Simulation summary

Formula  Symmetry  Case  Method  Result
silica  C2  -0.8% biaxial strain in the (010) plane  Tersoff (force field)  lowest zone-center optical phonon frequency (negative if imaginary) 52.33 cm-1
MgN2W  P63mc  -  PET-OMat-S (machine-learned potential)  lowest zone-center optical phonon frequency (negative if imaginary) -69.44 cm-1
HgSc2Se2Te2  C2  -  DFT-PBEsol  lowest zone-center optical phonon frequency (negative if imaginary) 22.50 cm-1; average electronic part of the relative permittivity 8.643; long-wavelength refractive index n∞ averaged over polarisation directions 2.940
SeTe7Zn8  P3m1  -  DFT (r2SCAN)  lowest zone-center optical phonon frequency (negative if imaginary) 21.35 cm-1
In3NSb2  I-4m2  -  hybrid DFT (HSE06)  lowest zone-center optical phonon frequency (negative if imaginary) 29.66 cm-1
Co3Cr  Pm-3m  -  PET-OMat-S (machine-learned potential)  lowest zone-center optical phonon frequency (negative if imaginary) 188.9 cm-1
N2TaY  P63/mmc  -  hybrid DFT (HSE06)  lowest zone-center optical phonon frequency (negative if imaginary) 99.82 cm-1
BeMg2O3  Imm2  -  r2SCAN+D3(BJ)-ATM  lowest zone-center optical phonon frequency (negative if imaginary) 214.2 cm-1; average electronic part of the relative permittivity 2.904; long-wavelength refractive index n∞ averaged over polarisation directions 1.704